intermetallic TiNiRhSn in I-4m2 by r²SCAN => cell volume per atom 14.9 A^3/atom
intermetallic Sr4MgGa3 in Pmm2 by r²SCAN => cell volume per atom 33.3 A^3/atom
eta-carbide-type Ti4Ir2O by r²SCAN => cell volume per atom 14.0 A^3/atom
intermetallic HfNi4Pd in F-43m by r²SCAN => cell volume per atom 12.6 A^3/atom
Rb2(AsF6)Br in C2/m by r²SCAN => cell volume per atom 20.8 A^3/atom
thallium bismuth cadmium oxide TlBiCd2O6 in P21/c by r²SCAN => cell volume per atom 13.5 A^3/atom
La2In5Ga in Amm2 by r²SCAN => cell volume per atom 26.3 A^3/atom
CrTi2(PO4)3 in C2/c by r2SCAN+U => cell volume per atom 12.4 A^3/atom
Cs2AgCmBr6 in Fm-3m by r2SCAN+rVV10 => cell volume per atom 35.7 A^3/atom
intermetallic La3Mg4Al2 in C2/m by r²SCAN => cell volume per atom 27.5 A^3/atom
CuTa2Se5 in Cmcm by r2SCAN+rVV10 => cell volume per atom 22.6 A^3/atom
intermetallic La6Co2In in C2/m by r²SCAN => cell volume per atom 28.4 A^3/atom